Calculated properties

r²SCAN+rVV10 run on tetragonal Sn₂CdMgP₄(312) slab (space group I-4) (remark: may be polar) finished: surface energy = 1.00 J m⁻²
r2SCAN run on Rb2MgSnTe4 (space group I-42m), (110) surface finished: surface energy = 0.18 J m⁻²
r2SCAN run on cubic copper vanadium selenide(100) slab (space group P-43m) finished: surface energy = 0.49 J m⁻²
r2SCAN run on Ge5Te6 (space group C2/m), (001) surface finished: surface energy = 0.10 J m⁻²
LDA run on ZrTaC2 (space group R-3m), (10-14) surface finished: surface energy = 1.92 J m⁻²
r2SCAN run on orthorhombic PtMgSr(100) slab (space group Pnma) finished: surface energy = 0.84 J m⁻²
r²SCAN+rVV10 run on Bi3In3Se8 (space group R-3m), (01-12) surface finished: surface energy = 0.32 J m⁻²
r²SCAN+rVV10 run on cubic SnTl₆Br₈(100) slab (space group Fm-3m) finished: surface energy = 0.16 J m⁻²
r²SCAN+rVV10 run on tetragonal InCd₂CuS₄(101) slab (space group I-4) finished: surface energy = 0.79 J m⁻²
r2SCAN run on MnP-type IrSi (space group Pnma), (001) surface finished: surface energy = 2.34 J m⁻²
r2SCAN run on cubic Rh₂MgGe(331) slab (space group Fm-3m) finished: surface energy = 1.48 J m⁻²
PBEsol run on full-Heusler InTiNi₂(110) slab, no spin finished: surface energy = 1.73 J m⁻²
r2SCAN run on triclinic Co₁₃Fe₂(2-10) slab (space group P-1) finished: surface energy = 2.43 J m⁻²
r2SCAN run on trigonal Al₃Ca₃SbSi₂O₁₄(01-11) slab (space group P321) (remark: may be polar) finished: surface energy = 1.47 J m⁻²
r2SCAN run on orthorhombic ZrHf₂As(023) slab (space group Cmcm) finished: surface energy = 2.04 J m⁻²
r²SCAN+rVV10 run on triclinic Na₂Se₂O₇(110) slab (space group P-1) finished: surface energy = 0.33 J m⁻²
r2SCAN run on orthorhombic Ga₂PdEr(112) slab (space group Cmcm) finished: surface energy = 1.36 J m⁻²
r2SCAN run on monoclinic Ag₅GeO₄(010) slab (space group P2₁/c) finished: surface energy = 0.56 J m⁻²
r2SCAN run on tetragonal AgNiSc₂(103) slab (space group P4/mmm), no spin finished: surface energy = 1.29 J m⁻²
r2SCAN run on YAg4Al2 (space group I4/mmm), (110) surface finished: surface energy = 1.05 J m⁻²
r2SCAN run on rhombohedral Al₁₀ZnO₁₆(10-11) slab (space group R3m) (remark: may be polar) finished: surface energy = 1.75 J m⁻²
r2SCAN run on cubic SnMnPd₂(211) slab (space group Fm-3m) finished: surface energy = 1.25 J m⁻²
r²SCAN+rVV10 run on monoclinic NbTaS₄(001) slab (space group Pm) finished: surface energy = 0.19 J m⁻²
r2SCAN run on triclinic Mo₅Cu₄O₁₇(100) slab (space group P-1) finished: surface energy = 0.36 J m⁻²
r²SCAN+rVV10 run on monoclinic Nb₂O₁₃Se₄(110) slab (space group Pc) (remark: may be polar) finished: surface energy = 0.61 J m⁻²
r2SCAN run on triclinic SnZn₈Hg₇S₁₆(13-4) slab (space group P1) finished: surface energy = 0.27 J m⁻²
r²SCAN+rVV10 run on monoclinic VSn₇Zn₈Ag₁₆Te₈S₂₄(112) slab (space group Cm) (remark: may be polar) finished: surface energy = 0.63 J m⁻²
r2SCAN run on orthorhombic CdMg₂Se₃(100) slab (space group Cmc2₁) finished: surface energy = 0.43 J m⁻²
r2SCAN run on L12-ordered Au₃Cu(110) slab finished: surface energy = 1.11 J m⁻²
r2SCAN run on epsilon-copper(I) antimonide(010) slab finished: surface energy = 0.43 J m⁻²
r2SCAN run on monoclinic Fe₄Mn₄MgBa₇O₂₄(110) slab (space group Cm) finished: surface energy = 1.02 J m⁻²
r2SCAN run on hexagonal Co2Ge (space group P63/mmc), (10-13) surface (remark: perhaps lowered by a distortion) finished: surface energy = 1.47 J m⁻²